{"compound": "unsupported (010) nanosheet comprising 6 cationic layers of m-ZrO2 (P21/c)", "system": "double-sided NH3 adsorption, 1 per side per 27 Å² cell", "method": "r2SCAN+rVV10", "remark": "not checked against measurements; sensitive to the arrangement of H; the k-mesh can miss a band edge", "ionisation energy (mean of both faces) [eV]": 6.23, "χ (mean of both faces) [eV]": 2.34, "calculated E_gap (counting any surface states) [eV]": 3.89}